Computed values

- α-In<sub>2</sub>Se<sub>3</sub>-type Ga<sub>2</sub>Se<sub>3</sub> monolayer, at -4% biaxial strain, in a form with sixfold metals and the middle anion moved towards a lower metal, on the polar form's lattice: LDA (remark: not checked against measurements; the gap closes away from the polar form, so it's sensitive to the k-mesh) energy relative to the polar form 33.94 meV per 5-atom cell
- ML α-In<sub>2</sub>Se<sub>3</sub>, at -1% biaxial strain, in a form with sixfold metals and the middle anion centred (AbCaB), on the polar form's lattice: LDA (remark: not checked against measurements) energy relative to the polar form 8.08 meV per 5-atom cell
- α-In<sub>2</sub>Se<sub>3</sub>-type In<sub>2</sub>S<sub>3</sub> monolayer, in a form that is polar, but stacked as AbBaC, on the polar form's lattice: r²SCAN+rVV10 (remark: not checked against measurements) energy relative to the polar form 4.96 meV per 5-atom cell